Simulation summary

When the (010) surface plane of SrCa<sub>5</sub>S<sub>6</sub> (C2/m) (18.1 Å thick film) is calculated with r2SCAN+D3(BJ)-ATM, the theoretical bandgap energy is 2.27 eV.
When the (11-20) surface plane of ZrNb<sub>3</sub>CN<sub>3</sub> (P3m1) (4.6 Å thick film) is calculated with MS-B86bl, the WF is 3.66 eV.
We ran AM05 on the Bi<sub>Nb</sub> defect in Heusler NbRu<sub>2</sub>Al (site fraction 1/8) (remark: doubtful: it includes the strain energy of another functional's geometry) and found that its energy of substitution is 2.48 eV.
We ran HSE06 on the (010) surface plane of Zr<sub>2</sub>NiS<sub>4</sub> (Cm) (3.6 Å thick film) and found that its electron affinity (EA) is 4.22 eV.
When Co<sub>6</sub>Ga<sub>4</sub>Sn<sub>3</sub>Ge (C2) is calculated with HSE06 (remark: doubtful: it includes the strain energy of another functional's geometry), the E<sub>f</sub> is -0.02 eV/atom.
We ran r²SCAN on the Ge<sub>Al</sub> defect in Ga<sub>2</sub>AlAsSb<sub>2</sub> (Cm) (site fraction 1/6) and found that its theoretical largest energy gap near the Fermi level is 0.434 eV and its theoretical gap between the highest occupied and lowest unoccupied levels is 0.000 eV.
We ran DD-r2SCANH on the As<sub>Bi</sub> defect in Bi<sub>2</sub>S<sub>3</sub>O<sub>12</sub> (C2/c) (site fraction 1/4) and found that its theoretical largest energy gap near the Fermi level is 7.612 eV and its theoretical gap between the highest occupied and lowest unoccupied levels is 7.612 eV.
We ran PBEsol on the (010) surface plane of V<sub>3</sub>W<sub>2</sub>Mo<sub>3</sub> (Immm) (6.5 Å thick film) and found that its density of electronic states g(E) within roughly 0.2 eV on either side of the Fermi level is 1.154 states/eV per atom.
We ran AM05 on SrMgAgAl2 (Imm2) and found that its density of electronic states g(E) within roughly 0.2 eV on either side of the Fermi level is 0.511 states/eV per atom.
We ran r2SCAN+SOC on the (100) surface plane of SrIn<sub>2</sub>Bi (Pmmn) (9.7 Å thick film) and found that its WF is 3.46 eV.
When the (110) surface of B19 WIr (Pmma) (3.5 Å film) is calculated with r2SCAN+SOC, the theoretical bandgap energy is 0.00 eV.
When ZnHfN<sub>2</sub> (R-3m) is calculated with PBEsol, the atomic volume is 13.6 Å³/atom.
We ran PET-OMat-S (machine-learned potential) on CoPd2Ge8 (P-1) and found that its E<sub>f</sub> is -0.08 eV/atom.
When WSnTe<sub>4</sub> (P1) is calculated with LDA, the density of electronic states g(E) within roughly 0.4 eV on either side of the Fermi level is 0.606 states/eV per atom.
When Sn<sub>2</sub>PtSe<sub>6</sub> (C2/m) is calculated with optPBE-vdW (remark: doubtful: it includes the strain energy of another functional's geometry), the E<sub>f</sub> is -0.35 eV/atom.
We ran PBEsol on a neutral Au interstitial in AuAsTe4 (C2/m) (36-atom cell, from the pure elements) and found that its defect formation enthalpy ΔH<sub>f</sub> is 1.36 eV.
We ran MACE-MPA-0 (machine-learned potential) on Rh<sub>2</sub>CoAl (P3m1) and found that its E<sub>f</sub> is -0.18 eV/atom.
We ran rev-vdW-DF2 on In substituting for Al (next to 3 Ga, 2 Ge and 5 W) in W3GaAl3Ge2 (C2) (1 in 9) and found that its density of electronic states g(E) within roughly 0.4 eV on either side of the Fermi level is 0.345 states/eV per atom.
We ran HSE03 on the (101) surface plane of LaCr<sub>2</sub>P<sub>2</sub> (I4/mmm) (10.7 Å thick film) (remark: doubtful: it includes the strain energy of another functional's geometry) and found that its γ<sub>surf</sub> is 1.03 J/m².
We ran optPBE-vdW on Y<sub>2</sub>MnAsO<sub>8</sub> (I-4m2) (remark: doubtful: it includes the strain energy of another functional's geometry) and found that its E<sub>f</sub> is -2.60 eV/atom.
We ran r2SCAN+SOC on the Na<sub>Au</sub> defect in face-centered cubic Au (site fraction 1/27) (remark: doubtful) and found that its density of electronic states g(E) within roughly 0.4 eV on either side of the Fermi level is 0.283 states/eV per atom.
We ran SevenNet-0 (machine-learned potential) on the Fe<sub>Ni</sub> defect in PdNiZn<sub>5</sub> (P4/mmm) (site fraction 1/4) (remark: doubtful: it relaxed to a cell whose proportions differ from the given one's by over 8%) and found that its energy of substitution is 1.09 eV.
When the P<sub>O</sub> defect in LiNbO3-type LiTaO<sub>3</sub> (site fraction 1/24) is calculated with MACE-MPA-0 (machine-learned potential), the energy of substitution is 8.05 eV.
We ran PBEsol on the V<sub>Cu</sub><sup>×</sup> defect (next to 9 Cu and 3 Si) in Cu<sub>5</sub>Si (P-62m) (36-atom host supercell, Si-rich regime) and found that its defect formation enthalpy ΔH<sub>f</sub> is 0.85 eV.
We ran r2SCAN+SOC on WMo3Ge5Si3 (P4mm) and found that its density of electronic states g(E) within roughly 0.4 eV on either side of the Fermi level is 0.163 states/eV per atom.
We ran r²SCAN on the Ga<sub>Sn</sub> defect (next to 2 Ag and 5 Au) in Au<sub>7</sub>AgIn<sub>6</sub>Sn<sub>2</sub> (Pmm2) (site fraction 1/4) and found that its lattice constant a is 3.701 Å, its cell length b is 8.476 Å, its c is 10.71 Å, its average distance from the impurity site to the 7 nearest atoms is 2.817 Å and its ΔV/V (per-atom volumes) is -1.503 %.
We ran rev-vdW-DF2 on Nb substituting for Ag in hcp Ag (P63/mmc) (6.25% Nb) and found that its density of electronic states g(E) within roughly 0.4 eV on either side of the Fermi level is 0.416 states/eV per atom.
We ran PET-OMAD-S (machine-learned potential) on ZrAuGe<sub>2</sub> (P4/nmm) (remark: without LO-TO splitting) and found that its ω<sub>max</sub>(Γ) is 218 cm⁻¹.
We ran HSE06 on the (010) surface plane of Zr<sub>2</sub>Ta<sub>3</sub>Ge<sub>4</sub> (P2<sub>1</sub>/c) (3.5 Å thick film) and found that its theoretical bandgap energy is 0.00 eV.
We ran HISS on Bi<sub>5</sub>SbSe<sub>2</sub>Te<sub>7</sub> (Cm) and found that its theoretical minimum direct band gap is 0.722 eV and its directionally averaged hole effective mass (harmonic mean) is 0.180 m_e.
When the Cl<sub>Se</sub> defect (site 1 of 4) in In<sub>3</sub>Ga<sub>3</sub>S<sub>2</sub>Se<sub>4</sub> (P3m1) (site fraction 1/12) is calculated with DD-RSH-CAM, the theoretical gap between the highest occupied and lowest unoccupied levels is 0.000 eV.
We ran OFR2 on CdNi<sub>3</sub>O<sub>4</sub> (Pm-3n) and found that its theoretical bandgap energy is 0.00 eV.